{"formula": "iPrOH adsorbed on hydroxylated α-Al2O3(0001), with 15.3 bridging OH per nm²", "case": "associative (non-dissociative) adsorption at 0.73 nm⁻²", "xc": "ωB97M-V//r²SCAN+rVV10", "remark": "not checked against measurements", "electronic adsorption energy ΔE_ads, exothermic negative [eV]": -0.79}
{"formula": "isolated slab with 6 metal-atom layers built from bulk antipolar Pbca HfO2 in the (100) orientation", "case": "indexed with a = 10.0 Å, b = 5.2 Å, c = 5.0 Å, 2 × (O → NH) per 26 Å² on each surface", "xc": "HSE06 on r²SCAN+rVV10 geometries", "remark": "this method missed its lab check; sensitive to the arrangement of H; the k-mesh can miss a band edge", "ionisation energy I from bulk Ev (mean of top and bottom faces) [eV]": 7.02}
{"formula": "InGaZnO4 quenched into the amorphous state at 270 K ps⁻¹", "case": "O atom (bonded to 2 In, 1 Ga and 1 Zn; 2.97 Å from the defect) at an O vacancy holding one H (charge +1; as H on metal; the missing O was bonded to 2 In and 2 Zn; nearest metals Zn at 2.0 Å, Zn at 2.0 Å, In at 2.1 Å, Zn at 3.2 Å and Ga at 3.3 Å)", "xc": "r2SCAN", "remark": "such values missed their lab check; a learned potential made the glass; includes a lasting rearrangement of the glass", "nuclear quadrupole coupling constant C_Q of ¹⁷O [MHz]": 3.11, "electric field gradient asymmetry parameter": 0.47}
{"formula": "amorphous indium gallium zinc oxide with an atomic ratio of In:Ga:Zn = 1:3:6", "case": "O atom (bonded to 2 Ga and 1 Zn at 1.81 to 1.97 Å), quenched, defect-free, sample ID 1", "xc": "HSE06 on r²SCAN geometries", "remark": "such values missed their lab check; a learned potential made the glass", "nuclear quadrupole coupling constant C_Q of ¹⁷O [MHz]": 6.01}
{"formula": "gaseous AlH3(OH2)", "case": "name: aquatrihydridoaluminium", "xc": "ωB97X-D3(BJ)", "energy of zero-point vibrations [eV]": 1.231, "lowest harmonic vibrational frequency [cm-1]": 84, "ω_max (harmonic) [cm-1]": 3909}
{"formula": "amorphous In-Ga-Zn oxide (In:Ga:Zn = 2:3:1)", "case": "O atom (bonded to 2 Ga and 2 Zn; 3.43 Å from the defect) at interstitial H (charge -1; as H on metal; nearest metals Ga at 1.6 Å, Zn at 1.7 Å, Ga at 2.5 Å, Ga at 3.0 Å and In at 3.0 Å)", "xc": "r2SCAN", "remark": "such values missed their lab check; a learned potential made the glass; usually not the lowest form at this charge; includes a lasting rearrangement of the glass", "nuclear quadrupole coupling constant C_Q of ¹⁷O [MHz]": -1.90, "electric field gradient asymmetry parameter": 0.54}
{"formula": "a-InZnO (In:Zn = 1:3)", "case": "Zn atom (neighbours O at 1.92, 1.95 and 1.99 Å; H at 1.61 Å; nearest metal Zn at 2.50 Å; 1.61 Å from the defect) at an O vacancy holding one H (charge +1; as H on metal; the missing O was bonded to 1 In and 3 Zn; nearest metals Zn at 1.7 Å, In at 2.1 Å, Zn at 2.2 Å, Zn at 2.5 Å and Zn at 3.1 Å)", "xc": "HSE06 on r²SCAN geometries", "remark": "such values missed their lab check; a learned potential made the glass", "⁶⁷Zn quadrupole coupling constant (C_Q) [MHz]": 14.6, "electric field gradient asymmetry parameter": 0.71}
{"formula": "diamond (carbon)", "case": "substitutional Mn, defect charge +1, spin moment 2 μB, phonon-electron scattering not included", "xc": "HSE06 (partly with r²SCAN force constants) + T-matrix and Boltzmann transport", "remark": "the same calculation in r2SCAN missed its lab check on dopants that give free carriers; leaves out scattering by the defect's spin or reorientation; from a small supercell, whose images affect the defect strongly", "defect density threshold for 10% suppression of κph at T = 300 K [cm⁻³]": 1.5e+18, "defect density threshold for 50% suppression of κph at T = 300 K [cm⁻³]": 2.2e+19}